Task: estimate the DFT-PBE result for Ga4BiSb3 in #107.
Answer: density ρ 6.667 g/cm3, avg. NN distance r_NN 2.849 Å, unit-cell edge length a 6.428 Å, average distance d_avg from Bi to the 4 nearest atoms 2.923 Å and average distance d_avg from Sb to the 4 nearest atoms 2.841 Å

Q: What does DFT-PBE give for the (110) face of thortveitite (scandium pyrosilicate) (5.1 Å slab)?
A: The IP is 7.06 eV.

Task: estimate the MACE-MPA-0 (machine-learned potential) result for the ZrNb2CN2(001) surface in #139 (13.3 Å slab).
Answer: surface energy per unit area 0.84 J m⁻²

Task: estimate the RPBE result for the zincblende gallium monophosphide(110) surface (9.6 Å slab).
Answer: surface energy per unit area 0.63 J m⁻²
In experiments on it, the surface energy is 1.5 J/m² (single crystal, (110) face, indentation bend fracture).